hexagonal titanium (P63/mmc, #194), free-standing (0001) slab, 0.93 nm thick,, 4-layer slab by RPBE on rescaled r2SCAN geometries (remark: not checked against measurements; the relaxation wasn't fully converged) => energy ΔE above the bulk crystalline phase (T = 0 K) 0.426 eV/atom, (E − E_bulk)/A at 0 K (A the nominal surface area) 1.79 J m-2
amorphous In-Ga oxide (In:Ga = 2:1), Ga atom (with a share of the trapped electrons; neighbours O at 1.91, 2.01, 2.09 and 2.29 Å; nearest metal Ga at 2.92 Å; 1.55 Å from the defect) at an O vacancy (charge 0; the missing O was bonded to 2 In and 2 Ga; nearest metals Ga at 1.6 Å, In at 2.1 Å, Ga at 2.2 Å, In at 2.4 Å and Ga at 3.4 Å) by HSE06 ΔSCF on r2SCAN geometries (remark: not checked against measurements; a learned potential made the glass; the structure isn't a minimum in HSE06) => Ga 2p chemical shift in binding energy, referenced to the average of all Ga sites in the defect-free film -0.57 eV